Computed values

4H-carborundum, lanthanum replacing carbon, 4H polytype, hexagonal (h) C site, charge -1, La relaxed off the site by hybrid DFT (HSE06) (remark: from a small supercell, whose images affect the defect strongly) => distance from La to Si (the nearest Si among the neighbors of La and of its starting site) 2.61 Å, stretching force constant between La and Si (the nearest Si among the neighbors of La and of its starting site) 9.5 eV/Å², distance from La to C (the 2 nearest C among the neighbors of La and of its starting site) 2.62 Å, stretching force constant between La and C (the 2 nearest C among the neighbors of La and of its starting site) 2.2 eV/Å², distance from La to Si (the 2nd to 3rd nearest Si among the neighbors of La and of its starting site) 2.68 Å, stretching force constant between La and Si (the 2nd to 3rd nearest Si among the neighbors of La and of its starting site) 8.3 eV/Å²